When CaHgSn in P63mc (r2SCAN structure) is calculated with DFT-PBEsol, the average carrier speed at the Fermi level is 5.26 ×10⁵ m/s.
We ran DFT-r2SCAN on an O atom (bonded to 1 Ga and 2 Zn; to 1 Ga and 3 Zn without the defect; 2.72 Å from the defect) at an O vacancy holding one H (charge -1; as H on metal; the missing O was bonded to 2 In and 1 Ga; nearest metals Zn at 1.5 Å, In at 1.9 Å, Zn at 2.1 Å, Zn at 2.6 Å and Ga at 3.0 Å) in amorphous InGaZnO4 quenched at 270 K/ps (remark: such values missed their lab check; a learned potential made the glass; metals trap two of the electrons, and in HSE06 such forms are almost never as stable as charge +1; includes a lasting rearrangement of the glass) and found that its ¹⁷O quadrupole coupling constant (C_Q) is 5.36 MHz and its EFG tensor asymmetry is 0.72.
When interstitial boron (B_{i}) in 2H-MoSe2 is calculated with DD-RSH-CAM, the closest boron–molybdenum distance, charge state +1 is 1.98 Å and the closest boron–molybdenum distance, charge state -1 is 2.12 Å.
When the gas-phase dissociative ionization e⁻ + CoI(CO)3 → CoI(CO)2⁺ + CO + 2 e⁻ is calculated with ωB97M-V//ωB97X-D3(BJ) (remark: not checked against measurements; a ground state's spin is unsure), the thermochemical reaction threshold ΔE(0 K) is 9.26 eV.
We ran r2SCAN+rVV10 on the reaction Si-OH + HF → Si-F + H2O of one molecule with one Si-OH bond in amorphous SiO2 with one OH group per six Si atoms (Si36O75H6 model) (at one 1.62 Å bond picked for a low transition state, with the attacked Si bonded to 4 O, and the leaving O to 1 H and 1 Si at an angle of 118° to the bond, with the molecule beside it, before it reacts) (remark: the glass is a bond-switching model) and found that its net charge on the attacked Si by Bader partitioning is 3.25 e, its partial charge (Bader) on the leaving O is -1.46 e, its net Bader charge on the reacting molecule's F is -0.80 e and its Bader charge q(H) of the transferred atom is 0.75 e.
We ran PBEsol (partly with r2SCAN force constants) + T-matrix and Boltzmann transport on interstitial zinc (Zn_{i}) in cubic diamond (C) (neutral charge state) (remark: the same calculation in r2SCAN missed its lab check; from a small supercell, whose images affect the defect strongly) and found that its critical defect density nc for a 10% loss of lattice thermal conductivity (LTC) at room temperature is 9.4e+17 per cm³ and its critical defect density nc for a 50% loss of lattice thermal conductivity (LTC) at room temperature is 1.4e+19 per cm³.
We ran rev-vdW-DF2 on the formation of CHNH* and H* from CHNH2* on the Mo/N-terminated β-Mo2N(001) slab (remark: not checked against measurements) and found that its ΔEr (each adsorbed species calculated separately) is -0.64 eV.
We ran DFT-r2SCAN on wz-GaN:Mg,Ti with 8.33% Mg and 8.33% Ti as percentages of all cation sites ((0001) film, +2% epitaxial strain, one Ga40Mg4Ti4N48 SQS supercell, single-domain state) (remark: the same calculation in r2SCAN+rVV10 missed its lab check) and found that its substrate-clamped piezoelectric constant d33,f in the out-of-plane direction is 4.25 pm/V.
When the isolated neutral Ni–Ge diatomic system (classical trajectories on the repulsive branch of the lowest potential curve found, at the stated c.m. energy) is calculated with scalar-relativistic MP2 (remark: not checked against measurements; less sure, as one determinant describes the pair poorly; far from CCSD(T), as second order isn't enough), the diffusion cross-section Q⁽¹⁾ at E = 100 eV is 3.53 Å² and the diffusion cross-section Q⁽¹⁾ at E = 300 eV is 2.28 Å².
We ran r2SCAN+SOC on tantalum nickel phosphide (Ta5Ni4P4) in I4/m (r2SCAN-relaxed structure) and found that its G/A (ballistic) across (001) is 0.312 ×10¹⁵ S/m², its G/A (ballistic) across (100) is 0.284 ×10¹⁵ S/m², its G/A (ballistic) across (110) is 0.281 ×10¹⁵ S/m², its G/A (ballistic) across (101) is 0.307 ×10¹⁵ S/m² and its G/A (ballistic) across (111) is 0.303 ×10¹⁵ S/m².
When the gas-phase dissociative electron attachment e⁻ + PH2(SiH3) → PH2 + SiH3⁻ is calculated with ωB97M-V//ωB97X-D3(BJ) (remark: not checked against measurements), the thermochemical reaction threshold ΔE(0 K) is 1.61 eV.
When the aqueous cleavage of the Zn-O bond of Zn(OH)(H2O)2-OIn(OH)2(H2O) (a cluster model of an oxide of In, Ga, Zn or Sn, such as IGZO or ITO) by HF (3 further explicit waters, etchant at 1 mol/L, a path on which the metal first binds the new group) is calculated with B3LYP-D4/C-PCM (remark: this method missed its lab check; the metal has fewer neighbors than in many solids, so may react far more easily than its film; the metal may hold too few waters; ωB97M-V's barriers on metals are below measured ones; forms with a further bridge, which can be much lower, were left out), the rise in G at 25 °C evaluated between the same two points as the ωB97M-V barrier is 31.6 kJ/mol.
When breakdown of Al(CH3)F already adsorbed on molybdenum (111) into AlF* and CH3* is calculated with rev-vdW-DF2, the r(Al···C) of the scissile bond in the transition structure is 3.55 Å, the ν‡ (magnitude of the imaginary frequency, fixed slab) is 101 1/cm, the total net Bader charge of the adsorbed species in the TS geometry is -0.30 e and the zero-point energy correction to the forward activation energy is -0.04 eV.
We ran r2SCAN on r2SCAN+rVV10 geometries on a Cl atom (bonded to Al of the surface) of reacted TiCl4 (split into Cl3Ti (on Al and O) and Cl (on Al)) on bare a-Al2O3 (surface concentration Γ = 0.90 nm⁻²) (remark: one small patch, and a learned potential made the glass; other products may be lower) and found that its ground-state partial charge on Cl from Bader analysis is -0.81 e, its Bader charge on core-ionised Cl, counting the hole's positive charge is -0.01 e and its Bader electrons gained by the adsorbate upon core-hole creation (overestimates the charge transfer) is 0.12.
When Ti(N(CH3)2)2CpN adsorbed on N/Ti-terminated TiN(100) is calculated with optB88-vdW//rev-vdW-DF2 (remark: the same calculation in rev-vdW-DF2 missed its lab check), the ΔEf [Ti(s), CH4(g), NH3(g), H2(g) reference] is 5.41 eV.
When the reaction O-H* + Hf(OtBu)4 → O-Hf(OtBu)3* + tBuOH (Hf(OtBu)4 = tetrakis(tert-butoxo)hafnium) at a full inhibitor layer of acetylacetone (enol) (bound by Hacac + OH* → C5H7O2* + H2O; 3.3 per nm²) on a-HfO2 with an OH site density of 6.7 sites/nm² (lateral cell area: 1.19 nm²) is calculated with ωB97M-V//r2SCAN+rVV10 (remark: not checked against measurements; crowded by its periodic images; from a constrained structure, not a true saddle; one patch of a glass that a learned potential made), the reaction barrier from the adsorbed state is 4.24 eV.